Computed values

formula; case; method; remark; result
reaction Ir(hfac)(CO)2* + H* → Ir(CO)2* + Hhfac* on Ir(100); Hhfac: hexafluoroacetylacetone (enol), hfac: hexafluoroacetylacetonate; harmonic transition-state theory on r2SCAN+rVV10//rev-vdW-DF2; "the same calculation in rev-vdW-DF2 missed its lab check on barriers; the saddle is only one stage's, and another may be higher; the barrier may be too low, as DFT didn't follow the whole path; DFT didn't follow the whole path"; "log10 of the forward rate constant in s⁻¹ (200 °C, per site at unit coverages) 2.4; log10 of the forward rate constant in s⁻¹ (300 °C, per site at unit coverages) 4.3; log10 of the forward rate constant in s⁻¹ (400 °C, per site at unit coverages) 5.7; log10 of the backward rate constant in s⁻¹ (300 °C, per site at unit coverages) 0.1"
scission of surface-bound Zn(C2H5)2 into surface-bound Zn(C2H5) and C2H5 on Mo(110) predosed with Cl to 8.0 atoms/nm²; periodic surface cell of 1.12 square nanometres; harmonic transition-state theory on RPBE//rev-vdW-DF2; "the layer rearranges into a higher form than its reference, and a lower one may exist; the saddle has no imaginary mode on a rigid slab; may be too fast, as any rise to the separated fragments isn't counted; the reactant is unbound in this method, so this means little"; "log10 of the forward rate constant in s⁻¹ (200 °C) 9.6; log10 of the forward rate constant in s⁻¹ (300 °C) 10.2; log10 of the forward rate constant in s⁻¹ (400 °C) 10.7"
the reaction RhCl(PF3)2* → RhCl(PF3)* + PF3* on Rh(111) precovered with 5.1 O per nm²; 1.57 nm² cell; harmonic transition-state theory on optB88-vdW//rev-vdW-DF2; "the same calculation in rev-vdW-DF2 missed its lab check on clean surfaces' barriers; the barrier may be too high, as the path starts above the reactants' lowest state; may be too fast, as any rise to the separated fragments isn't counted"; "log10 of the forward rate constant in s⁻¹ (200 °C) 5.4; log10 of the forward rate constant in s⁻¹ (300 °C) 6.6; log10 of the forward rate constant in s⁻¹ (400 °C) 7.5; log10 of the reaction probability per collision from the gas (300 °C, if the layer doesn't block it) 0.0"
HCOOH* dissociating to COOH* + H* on Ru(10-15) at 2.4 Me-amd/nm²; 1.69 nm² cell, Me-amd: N,N'-dimethylacetamidinate; harmonic transition-state theory on optB88-vdW//rev-vdW-DF2; "the same calculation in rev-vdW-DF2 missed its lab check on clean surfaces' barriers; no saddle, as the path falls straight to the products"; "log10 of the forward rate constant in s⁻¹ (200 °C) 11.0; log10 of the forward rate constant in s⁻¹ (300 °C) 11.1; log10 of the forward rate constant in s⁻¹ (400 °C) 11.2; log10 of the backward rate constant in s⁻¹ (300 °C, per site at unit coverages) 2.8"